Calculated properties

With HSE06, we obtain for Sn2GeSi [Pmm2] (-1.5% uniaxial strain along [010]) a DOS near EF (about ±0.2 eV) of 0.017 states/eV per atom.
With BLYP, we obtain for AlB2-type NbB2 (+3.6% shear strain between [11-20] and [0001]) a DOS near EF (about ±0.2 eV) of 0.380 states/eV per atom, a mean carrier speed at the Fermi energy of 7.560 10⁵ m/s, a strain energy per atom of 7.115 meV atom⁻¹ and a τ_shear of 6.503 GPa.
With rev-vdW-DF2, we obtain for WTaTiC3 [P-6] a DOS near EF (about ±0.2 eV) of 0.932 states/eV per atom, a G_Hill of 133.6 GPa, a modulus of elasticity (Hill average) of 346.9 GPa, an elastic stiffness constant C11 of 475.6 GPa, an elastic stiffness constant C12 of 186.6 GPa and an elastic stiffness constant C13 of 135.9 GPa.
Calculations on Sb2Al3As5 [I-4m2] (at 3 GPa) with LDA yield a DOS near EF (about ±0.2 eV) of 0.161 states/eV per atom.